## RuI2Cl [Amm2, No. 38]
r2SCAN+rVV10 results
real part of the dielectric constant at a wavelength of 633 nm: 6.7
imaginary relative permittivity (2nk) at 633 nm: 5.4

## Li3PuCl8 [R-3m, No. 166]
HSE06 results
calculated Eg (direct): 1.12 eV

## lutetium hafnate [C2/m, No. 12]
r2SCAN shifted to the HSE06 gap results
refractive index at 589 nm for light polarized nearly perpendicular to the ab plane: 1.86
nb(589 nm): 1.87
index of refraction at 3° to the a-axis for a wavelength of 589 nm: 1.89

## Ag9BS6 [P1, No. 1]
r2SCAN results
m*h (20° off [101]): 1.1 m_e
m*h (20° off [111]): 1.9 m_e
m*h (7° off [11−1]): 2.7 m_e